compound, space group, system, theory, remark, result, experiment
(110) tetragonal Mg3Sc4Rh surface, P4/mmm, 9.2-Å-thick slab, r²SCAN, -, work function 3.55 eV, -
orthorhombic ordered Rb0.5Cs0.5Au2P, F222, -, HSE06, -, calculated band-gap energy 1.76 eV, -
orthorhombic InAsS3, Pnma, "Si substitutional on As, 1-in-8 replacement", rVV10, doubtful, substitution energy E_sub 0.24 eV, -
rhombohedral InGaZnO4, R3m, "Zr substitutional on Zn, 1-in-7 replacement", SOGGA, -, calculated width of the largest electronic gap close to EF 1.219 eV; calculated ε(lowest unoccupied) − ε(highest occupied) 0.000 eV, undoped InGaZnO4 (R-3m): band gap 3.5 eV (single crystal)
Cs2PdCuCl6, I4/mmm, -, r²SCAN, -, lattice constant a 7.136 Å; unit-cell edge length c 10.07 Å, -
(110) cubic Ba2CaFeO6 surface, Fm-3m, 11.5-Å-thick slab, HSE06, doubtful: this k-mesh is coarse for a metal, work function 4.94 eV, -
trigonal Ca6Pd2Ge, P31m, "Pt substitutional on Pd, 1-in-6 replacement", MACE-MPA-0 (machine-learned potential), -, substitution energy E_sub -0.66 eV, -
tetragonal Ba2La4As3N2, I4/mmm, -, HSE06, -, electronic density of states near the Fermi level (within about 0.4 eV) 0.217 states/eV per atom, -
MgYAu4Zn2, R-3m, "(11-20) surface, 6.7 Å film", BEEF-vdW, doubtful, electronic density of states near the Fermi level (within about 0.2 eV) 0.447 states/eV per atom, -
Ba2VO4, Fmmm, -, v2-sregTM, -, calculated band-gap energy 0.00 eV, -
rhombohedral SbP3, R3, -, HSE06, -, Voigt–Reuss–Hill shear modulus 20.61 GPa; VRH Young's modulus 51.87 GPa; elastic stiffness coefficient c11 68.99 GPa; elastic stiffness coefficient c12 30.44 GPa; elastic stiffness coefficient c13 21.52 GPa; elastic stiffness coefficient c33 46.32 GPa, -
(001) orthorhombic Ti5Ni6Al surface, Immm, 17.9-Å-thick slab, MACE-MPA-0 (machine-learned potential), -, surface energy γ 1.88 J/m², -